DFT results

At the PBEsol Born charges level, the cell's unreacted O-H bonds (4, held in place) around the step O-H* + SiH2I2 → O-SiH2I* + HI on amorphous SiO2 surface carrying 4.1 × 10¹⁴ OH/cm² (1.5 nm² cell) (remark: not checked against measurements; one small patch, and a learned potential made the glass; rough, from few k-points) shows a pre-reaction IR intensity summed over their stretching modes, with the field perpendicular to the surface of 34 km/mol.
At the PBEsol (partly with r2SCAN force constants) + T-matrix and Boltzmann transport level, a vacant N lattice site in AlN (charge +1, no free-carrier scattering, 1e20 defects/cm³, averaged over directions) (remark: the same calculation in r2SCAN missed its lab check on dopants that give free carriers; the defect's scattering is probably a little low; a lower structure may have been missed; this charge state may not be the stable one) shows a κL reduction at 300 K of 47 % and an added lattice thermal resistivity Δ(1/κL) at 300 K of 2.8 m K/kW.
According to HSE06 (relaxed in HSE06), the Cl_O defect in a-Ga-Zn-O (Ga/Zn = 1/5) (at an O site originally bonded to Ga at 1.82 Å, Ga at 1.84 Å, Zn at 1.98 Å, Fermi level at the conduction band minimum, against ½Cl2 and ½O2) (remark: a learned potential made the glass; not checked against measurements; one site in one model; the ion has left its site, so it's more like an interstitial near a neutral vacancy) has a formation energy of the defect in the -1 charge state of 1.88 eV.
According to r2SCAN, bcc Mo bicrystal containing interstitial O at an asymmetric Σ75 boundary, (3 -4 0)∥(2 -11 10), misoriented by 52.2° (site ranked 73 of 142 from the most stable by a learned potential, 0.67 solute atoms per nm²) has a minimum O–Mo separation of 1.99 angstrom, an O solute Bader net charge of -1.25 e and a Voronoi cell volume of the O solute of 10.8 Å^3.
According to r2SCAN+rVV10, a free-standing (210) film of 16 cation layers cut from rock salt (Fm-3m) MgO (bare) (remark: not checked against measurements) has a surface stress component parallel to the 4.19 Å lattice vector (positive = tensile) of 4.86 N/m, a surface stress component perpendicular to the 4.19 Å axis (positive in tension) of -1.82 N/m and an absolute in-plane shear surface stress parallel to the 4.19 Å cell edge of 0.00 N/m.
At the LDA level, Hf0.5Zr0.5O2 in the tetragonal P42/nmc structure with Mg replacing 3.12% of the cations, charge-balanced by vacancies on 1.56% of the O sites (clamped to the polar phase's (111) plane at +1% biaxial strain, in its own lowest orientation, one quasi-random Zr16Hf15MgO63 cell) (remark: the same calculation in r2SCAN+rVV10 missed its lab check; the tetragonal cell is distorted, and is tetragonal only on average) shows a direction-averaged clamped-strain static permittivity of 35.6, a clamped out-of-plane static dielectric constant, with the fourfold axis tilted about 55° from the normal of 31.3, a smallest eigenvalue of the static εr tensor at zero strain change of 20.7, an intermediate principal static dielectric constant (strain-clamped) of 39.7 and a largest principal static relative permittivity ε^S of 46.2.
According to rev-vdW-DF2//r2SCAN+rVV10, the reaction O-Zr(NMe2)3* + O3 → O-Zr(NMe2)2(NMeCH2-OOOH)* (oxidant's insertion; following O-H* + Zr(NMe2)4 → O-Zr(NMe2)3* + HNMe2; the grafted Zr is bonded to two O of the surface) on hydroxylated monoclinic ZrO2(-111) with 4.5×10¹⁴ cm⁻² bridging OH groups (1.33 nm² cell) (remark: not checked against measurements) has a product energy referenced to the separated reactants of -1.97 eV and an energy change from the separated reactants to the product, at the best site located of -2.31 eV.
At the transition-state theory on rev-vdW-DF2//r2SCAN+rVV10 (no better than guessing on published processes) level, the initial uptake of tricarbonyl(trimethylenemethane)ruthenium after the inhibitor acetylacetone (enol) (100 Pa; a layer with a one-molecule gap in each cell wherever it stays) on clean Ru(0001) vs. methylated amorphous SiO2 as a proxy for SiOCH, with Si-CH3 and OH densities of 2.8 and 1.4 nm⁻² (precursor at 10 Pa) (remark: this method missed its lab check on sticking probabilities; first steps on ideal surfaces, not a film's selectivity; one patch of a glass that a learned potential made; the slab may have a lower form; this approach missed its lab check on selectivity; uptake on Ru(0001) is rough; uptake on SiOCH may be too low) shows a log10 of the relative uptake rate on Ru(0001) versus SiOCH at 150 °C of 10.1.
At the PBE0-D3(BJ)//ωB97X-D3(BJ) level, dissociative electron capture by gaseous SiCl2I to give SiCl2⁻ and atomic iodine (remark: not checked against measurements) shows a reaction threshold energy from thermochemistry at 0 K of 0.32 eV.
According to HSE06 on r2SCAN+rVV10 geometries, polar o-ZrO2 with 3.12% of the cations replaced by Ba and 1.56% of the O sites left vacant as compensation ((111) film at +2% biaxial strain, one quasi-random Zr31BaO63 cell, uniform polarization reversal with oxygen crossing the cation planes, through Pbcm) has a calculated band-gap energy (at the transition state) of 4.9 eV.
According to r2SCAN+rVV10, a top Zn atom (originally bonded to 4 Cl) carrying 2 CH3 (the surface has 2 Cl fewer) on delta-ZnCl2 (100) (1.82 nm² cell) (remark: a state may be metastable) has a Bader net atomic charge (NAC) of Zn of 1.04 e, a total Bader charge of the ligands of -0.75 e, a distance the Zn atom is displaced outwards of 0.26 angstrom, a length of the shortest bond between Zn and a surface atom of 2.33 angstrom and a remaining back-bond count of the Zn atom to the surface of 2.
At the r2SCAN level, a Pd substitutional on Ru (PdRu) in CsCl-type AlRu (remark: not checked against measurements) shows a relaxation volume ΔV_rel of 1.0 Å^3, a dE_f/dε for biaxial strain in the (001) plane, tension positive of -15 meV/% and a dE_f/dε (uniaxial stress ∥ [100], tensile ε > 0) of -5 meV/%.
At the r2SCAN+rVV10 level, anatase-type TiO2 with Zr occupying 3 of the Ti sites in 8 formula units (one quasi-random cell, stress-free, space group P2, the ideal anatase cell's axes a ≤ b) (remark: not checked against measurements; the cell is polar, so this may be a frozen ferroelectric's response; includes local shifts around the defects) shows an ionic dipole moment per unit volume from formal charges of 1.7 μC/cm².
According to HSE06 on r2SCAN geometries, an O atom (bonded to 1 Ga and 2 Zn; 3.70 Å from the defect) at an O vacancy holding two H (charge +2; as one H on metal and a hydroxyl; the missing O was bonded to 1 In, 1 Ga and 2 Zn; nearest metals In at 2.0 Å, Zn at 2.2 Å, Zn at 2.4 Å, Ga at 2.6 Å and Zn at 3.5 Å) in amorphous In-Ga-Zn oxide (In:Ga:Zn = 1:1:2) (remark: such values missed their lab check; a learned potential made the glass; includes a lasting rearrangement of the glass) has a nuclear quadrupole coupling constant C_Q of ¹⁷O of 4.24 MHz.
At the r2SCAN level, an O atom (bonded to 3 Ga; 2.91 Å from the defect) at an O vacancy (charge 0; the missing O was bonded to 3 Ga; nearest metals Ga at 1.4 Å, Ga at 1.5 Å, Ga at 2.3 Å, Ga at 3.2 Å and Ga at 3.6 Å) in glassy Ga2O3 (remark: such values missed their lab check; a learned potential made the glass; the sign means little, as η is near 1) shows a nuclear quadrupole coupling constant C_Q of ¹⁷O of 5.10 MHz and an EFG tensor asymmetry of 0.93.
According to transition-state theory on optB88-vdW//r2SCAN+rVV10, the reaction HfCp(NMe2)3 → C11H22HfN3* + H* (by C-H scission; HfCp(NMe2)3 = (cyclopentadienyl)tris(dimethylamido)hafnium) at a full inhibitor layer of acetic acid (bound by AcOH → C2H3O2* + ½ H2; 7.4 per nm²) on bare W(110) (1.48 nm² cell, gas at 10 Pa) (remark: not checked against measurements; from a constrained structure, not a true saddle; the inhibitors move aside, over an unknown barrier; with estimated vibrations) has an Arrhenius activation energy of the reaction from the adsorbed state at 250 °C of 4.25 eV, a log k (base 10, k in s⁻¹) for the surface reaction from the adsorbed state at 250 °C of -32.8 and a log10 of the reaction probability per impingement at T = 250 °C of -45.4.